First-principles data

Sr₄CdGe₃ in Pmm2 / r²SCAN / net moment: 0.03 μB per atom
ScRh₃O₆ in C2/m / r²SCAN / net moment: 0.00 μB per atom
YbMgCu4 in F-43m / r²SCAN / net moment: 0.00 μB per atom
Y₂Ni₂I in Cmcm / r2SCAN+rVV10 (remark: the magnetic order is undecided) / net moment: 0.00 μB per atom
CsSrBiO₃ in P3 / r²SCAN / net moment: 0.00 μB per atom
Na₃BiO₃ in I4̄3m / r²SCAN / net moment: 0.00 μB per atom
Sc₂TiN₃ in P3̄m1 / PBEsol / net moment: 0.00 μB per atom
BaScSiP₃ in Cmcm / r2SCAN+rVV10 / net moment: 0.00 μB per atom
LuTe in P6̄m2 / r2SCAN+rVV10 / net moment: 0.40 μB per atom
NaAg5As in P4/nmm / r2SCAN+rVV10 / net moment: 0.00 μB per atom
Sc₂NSe in P6₃/mmc / r²SCAN / net moment: 0.00 μB per atom
BaCdTe2 in Pnma / r²SCAN / net moment: 0.00 μB per atom
BaMoO₄ in P3 / r²SCAN / net moment: 0.00 μB per atom
Tl3I2Br in Cmmm / r2SCAN+rVV10 / net moment: 0.00 μB per atom
MoB in Pnma / r²SCAN / net moment: 0.00 μB per atom
Cs₆W₂MoO₁₂ in Fddd / r²SCAN / net moment: 0.00 μB per atom
Pb3Bi2O3 in P21/m / r2SCAN+rVV10 / net moment: 0.00 μB per atom
Sc(IO₃)(SeO₃) in P3 / r²SCAN / net moment: 0.00 μB per atom
RaZr4S8 in R-3m / r²SCAN / net moment: 0.00 μB per atom
NbBS in P3̄m1 / r2SCAN+rVV10 / net moment: 0.00 μB per atom
KNaPb₂ in R3̄m / r2SCAN+rVV10 / net moment: 0.00 μB per atom
K₃Hg₆Sn₄F₂₃ in C2/m / r²SCAN / net moment: 0.00 μB per atom
RbCrI₃ in C2/c / r2SCAN+rVV10 / net moment: 0.00 μB per atom
Li₂Si₅O₁₁ in P2₁/c / r2SCAN+rVV10 / net moment: 0.00 μB per atom
Th₃In in Pm3̄m / r²SCAN / net moment: 0.00 μB per atom
MgZnNF in Pmc21 / r²SCAN / net moment: 0.00 μB per atom
Li₂HF in Pmc2₁ / r²SCAN / net moment: 0.00 μB per atom
SnGeTe2 in P4/mmm / r²SCAN / net moment: 0.00 μB per atom
Hg₃In₂Se₆ in C2 / optB86b-vdW / net moment: 0.00 μB per atom
Nb2O5 in P2 / HSE06 / net moment: 0.00 μB per atom
wurtzite-stannite Cu₂CdSiS₄ / HSE06 / net moment: 0.00 μB per atom
Mg2ScO2N in I4/mmm / r²SCAN / net moment: 0.00 μB per atom